r2SCAN meta-GGA gives K3PO4·7H2O in P21 a ΔHf of -1.4 eV per atom.
r2SCAN meta-GGA gives Al7Cu2Ba3 in R-3m a bandwidth of hyperbolic dispersion of 0.00 eV and an interband ε2 averaged over 800–2500 nm of 40.
r2SCAN+U gives Rb2FeNpO6 in Fm-3m a net magnetization of 0.0 μ_B/atom.
r2SCAN meta-GGA predicts that La5Sn3As in P63/mcm has a real permittivity ε′ at 633 nm of 9.3 and an imaginary part of the relative permittivity at 633 nm of 15.
r2SCAN+rVV10 predicts that PuCa5Te6 in C2/m has an average Ca Bader charge of 1.46 e, an average Pu Bader charge of 1.42 e and an average Te Bader charge of -1.46 e.
r2SCAN meta-GGA predicts that NpK2CsO5 in Immm has a mean atoms-in-molecules (AIM) basin volume for Cs of 34.9 Å3, a mean atoms-in-molecules (AIM) basin volume for K of 20.2 Å3, a mean atoms-in-molecules (AIM) basin volume for Np of 13.1 Å3 and a mean atoms-in-molecules (AIM) basin volume for O of 16.6 Å3.
r2SCAN meta-GGA gives AlGaCa in P63mc a ΔHf of -0.5 eV per atom.
r2SCAN meta-GGA gives Ca2Pt3AgZn4 in P-4m2 a real permittivity ε′ at 633 nm of -8.9 and an imaginary part of the relative permittivity at 633 nm of 16.
r2SCAN meta-GGA gives Co2Sc6Ge in Immm a volume-normalised absorption cross-section of a small spherical particle in water over 400–700 nm of 14 μm²/μm³ and a volume-normalised absorption cross-section of a small spherical particle in water over 700–1350 nm of 4.6 μm²/μm³.
HSE06 hybrid DFT predicts that CsLiCeTe3 in P21/m has a calculated band gap of 1.3 eV.
r2SCAN meta-GGA gives Fe3Hf2Si in P63/mmc a net magnetization of 0.7 μ_B/atom.
r2SCAN meta-GGA predicts that Tl4Y5Li4 in I4/m has a net spin magnetisation including spin-orbit coupling of 1.14 μB per formula unit.
r2SCAN meta-GGA predicts that Pt2Sr2Ge in C2/c has a CIELAB lightness L* of 77, a CIELAB a* of 1, a CIELAB yellow-blue coordinate b* of 5 and a C* (CIELAB color) of 6.
r2SCAN meta-GGA predicts that Au7Ca3Si4 in Imm2 has a Ca 3d partial density of states at the Fermi level per eV per Ca atom of 0.28, an Au 5d partial density of states at the Fermi level per eV per Au atom of 0.097 and a Si 3p partial density of states at the Fermi level per eV per Si atom of 0.39.
r2SCAN meta-GGA predicts that Ta4NiGe in P4/mcc has an average Ta Bader charge of 0.65 e, an average Ni Bader charge of -1.38 e and an average Ge Bader charge of -1.22 e.
r2SCAN meta-GGA predicts that Zr5Al3P in P63/mcm (remark: metallic, and in good metals electrons carry most of the heat) has a bulk-to-shear modulus ratio of 1.67, a compressional wave velocity of 6.09 km s⁻¹, a vt of 3.52 km s⁻¹, an average acoustic velocity of 3.90 km s⁻¹, a Debye temperature TD of 429 K and a minimum lattice thermal conductivity of 0.99 W/(m K).
r2SCAN meta-GGA gives Ba3Li2Si2 in Pbcm a mean atoms-in-molecules (AIM) basin volume for Li of 4.4 Å3, a mean atoms-in-molecules (AIM) basin volume for Ba of 32.5 Å3 and a mean atoms-in-molecules (AIM) basin volume for Si of 53.0 Å3.
r2SCAN+rVV10 gives K2Nb3Cl9 in C2/m a Nb–Cl nearest-neighbor distance of 2.45 Å and a K–Cl nearest-neighbor distance of 2.99 Å.
r2SCAN meta-GGA predicts that PtY2B10 in Pbam has a mean atoms-in-molecules (AIM) basin volume for Y of 14.2 Å3, a mean atoms-in-molecules (AIM) basin volume for Pt of 19.2 Å3 and a mean atoms-in-molecules (AIM) basin volume for B of 8.7 Å3.
r2SCAN meta-GGA gives AlAuSc in Pnma a volume-normalised absorption cross-section of a small spherical particle in water over 400–700 nm of 20 μm²/μm³ and a volume-normalised absorption cross-section of a small spherical particle in water over 700–1350 nm of 6.5 μm²/μm³.
r2SCAN meta-GGA predicts that U3PtTl2O12 in R-3m has a calculated minimum vertical gap between the valence and conduction bands of 1.44 eV and a calculated band gap including spin-orbit coupling of 1.21 eV.
r2SCAN+U+rVV10 predicts that VSn2I6 in C2/m has an average Sn Bader charge of 0.95 e, an average V Bader charge of 1.23 e and an average I Bader charge of -0.52 e.
r2SCAN meta-GGA predicts that Ir2LaP in P6222 has an Ir–P nearest-neighbor distance of 2.30 Å and a La–Ir nearest-neighbor distance of 3.08 Å.
r2SCAN+rVV10 gives C14H11N2NdO11 in P-1 an electron mass 23° off the [101] direction of 3.9 m₀ and an electron mass 21° off the [10−1] direction of 5.3 m₀.
r2SCAN meta-GGA gives AuSc4SbO in Cmcm a Sc–O nearest-neighbor distance of 2.13 Å, a Sc–Au nearest-neighbor distance of 2.73 Å and a Sc–Sb nearest-neighbor distance of 2.92 Å.
r2SCAN meta-GGA predicts that Al3CoSc3Si2 in P-62m has an incompressibility of 115 GPa.
r2SCAN meta-GGA gives PtMo2WN in P4/mmm a real permittivity ε′ at 633 nm of -2.6 and an imaginary part of the relative permittivity at 633 nm of 19.
r2SCAN meta-GGA predicts that Zr2Sc3 in R-3m has a mean atoms-in-molecules (AIM) basin volume for Sc of 18.7 Å3 and a mean atoms-in-molecules (AIM) basin volume for Zr of 32.2 Å3.
r2SCAN meta-GGA predicts that SrPu4O12 in C2/m has a b-axis hole effective mass of 1.7 m₀ and an effective mass of holes along c* of 7.7 m₀.
r2SCAN meta-GGA gives In3SrBa2 in Cmmm a Ba 5d partial density of states at the Fermi level per eV per Ba atom of 0.46, a Sr 4d partial density of states at the Fermi level per eV per Sr atom of 0.35, an In 5s partial density of states at the Fermi level per eV per In atom of 0.048 and an In 5p partial density of states at the Fermi level per eV per In atom of 0.61.
r2SCAN+U gives PbFeP2O7 in P21/c a number of electrons in occupied 6s states per Pb atom of 1.9, a mean energy of the filled lead 6s states measured from the valence band edge of -6.15 eV, a number of electrons in occupied 6p states per Pb atom of 0.8, a mean energy of the filled lead 6p states measured from the valence band edge of -5.13 eV, a number of electrons in occupied 3d states per Fe atom of 6.2 and a mean energy of the filled iron 3d states measured from the valence band edge of -3.24 eV.
r2SCAN meta-GGA gives Ta3V3Rh2 in R32 a Ta 5d partial density of states at the Fermi level per eV per Ta atom of 0.29, a V 3d partial density of states at the Fermi level per eV per V atom of 0.68 and a Rh 4d partial density of states at the Fermi level per eV per Rh atom of 0.27.